Calculated properties

IrO2 (space group P42/mnm), Zr migration by the vacancy mechanism, on Ir's site, paired with a vacancy of Ir, rich limits set by the pure elements or spontaneous vacancies, ignoring other compounds
functional: PBEsol on r2SCAN geometries
remark: the same calculation in r2SCAN missed its lab check; a structure wasn't relaxed in its final electronic state; diffusion in real samples may be far faster
activation energy of diffusion with equilibrium vacancies (Ir-rich): 7.62 eV
activation energy of diffusion with equilibrium vacancies (O-rich): 4.97 eV

elementary step CH3CH2I* → CH3CHI* + H* on EtCp-covered Mo(110) (2.3 EtCp nm⁻²), in-plane cell area 1.75 nm²
functional: RPBE//rev-vdW-DF2
remark: the clean surface's value is doubtful; a reactant or product has no intact minimum; the clean surface's cell may differ in width; further bonds break past the saddle
energy of the transition state less that on the clean surface, both relative to the gas: 1.99 eV